First-principles data

| formula | case | theory | remark | result |
|---|---|---|---|---|
| H-terminated Si₀.₅Ge₀.₅(100)-(2×1) (one H per dimer atom) | surface Si atom (bonded to H, Si and Ge, and to F of the adsorbate; level with the adsorbate-free surface's top heavy atom) beside reacted SF4 (split into F3S (on Ge) and F (on Si)), coverage 0.82 per nm² | r²SCAN+rVV10 | one random arrangement of the alloy; other products may be lower | Si-H bond distance 1.49 Å; d(Si–Si) 2.34 Å; Si-Ge bond distance 2.37 Å; Si–F(ads) bond length 1.61 Å |
| distorted cubic TaN(100) without adsorbates | Si atom (in SiH; bonded to H, and to N and 2 Ta of the surface) of reacted SiH3 (split into SiH (on N and Ta) and 2 × H (on Ta)), coverage 0.65 per nm² | r²SCAN+rVV10 | the thin slab distorts; the surface is metastable, as it has a lower form; other products may be lower | Si-H bond distance 1.49 Å; d(Si–N_surf) 1.77 Å; shortest Si–Ta bond length to the surface 2.54 Å; longest Si–Ta(surf) bond length 2.55 Å; vertical distance above the highest heavy atom of the adsorbate-free surface 1.2 Å |
| clean β-Si₃N₄(0001) surface | Si atom (in C6H18N3Si; bonded to H and 3 N, and to N of the surface) of reacted SiH(NMe2)3 (split into C6H18N3Si (on N and Si) and H (on N)), coverage 0.67 per nm² | r²SCAN+rVV10 | the surface is metastable, as it has a lower form; other products may be lower | Si-H bond distance 1.47 Å; minimum bond distance r_min(Si–N) 1.76 Å; distance from Si to its farthest bonded N neighbor 2.09 Å; d(Si–N_surf) 1.82 Å; vertical distance above the highest heavy atom of the adsorbate-free surface 1.4 Å |
| bare Ge(100), with buckled dimers (p(2×2)) | Si atom (in SiH3; bonded to 3 H, and to Ge of the surface) of the adsorbed product of the step SiH3(NiPr2) → SiH3* + NiPr2*, coverage 0.78 per nm² | r²SCAN+rVV10 | the product may have lower forms | Si-H bond distance 1.49 Å; d(Si–Ge_surf) 2.38 Å; vertical distance above the highest heavy atom of the adsorbate-free surface 1.7 Å |
| Si(111), with one H on each top Si atom | surface Si atom (bonded to H and 2 Si, and to S of the adsorbate; 0.3 Å above the adsorbate-free surface's top heavy atom) beside adsorbed atomic S, coverage 0.87 per nm² | r²SCAN+rVV10 | at best metastable, as a reacted form is lower; a bond of the surface opens | Si-H bond distance 1.49 Å; d(Si–Si) 2.32 Å; Si–S(ads) bond length 2.10 Å |
| clean (112̄0) surface of the 4H polytype of SiC | surface Si atom (bonded to H and 3 C; level with the adsorbate-free surface's top heavy atom) beside reacted SiH4 (split into SiH3 (on C) and H (on Si)), coverage 0.93 per nm² | r²SCAN+rVV10 | other products may be lower | Si-H bond distance 1.48 Å; minimum bond distance r_min(Si–C) 1.82 Å; distance from Si to its farthest bonded C neighbor 1.92 Å |
| NH-terminated TiN(111) (1 ML of NH on the sites of the next N layer) | Si atom (in ClH2Si; bonded to 2 H and Cl, and to N of the surface) of the adsorbed product of the step N-H* + SiH2Cl2 → N-SiH2Cl* + HCl, coverage 1.08 per nm² | r²SCAN+rVV10 | an idealized termination; the product may have lower forms | Si-H bond distance 1.49 Å; Si-Cl bond distance 2.11 Å; d(Si–N_surf) 1.68 Å; vertical distance above the highest heavy atom of the adsorbate-free surface 1.7 Å |